Computed values

DFT-PBEsol run on In3PSb2 in I-4m2 finished: elastic constant C44 = 29.56 GPa, Poisson's ratio (Hill average) = 0.297, Vickers hardness (empirical estimate) = 3.477 GPa, longitudinal speed of sound in a polycrystal = 3.816 km/s, transverse speed of sound in a polycrystal = 2.052 km/s, elastic Debye temperature = 216.4 K
PET-OMat-S (machine-learned potential) run on L12 Ni3Co in Pm-3m (remark: without LO-TO splitting) finished: top optical phonon = 275 cm⁻¹
DFT-r2SCAN run on orthorhombic TiAuAl in Immm finished: density of states within about 0.2 eV of the Fermi level = 0.824 states/eV per atom, energy relative to the F-43m structure = 7.34 meV/atom
DFT-HSE06 run on monoclinic ordered In0.2Ga0.4Al0.4Sb in Cm finished: computed smallest direct gap = 1.089 eV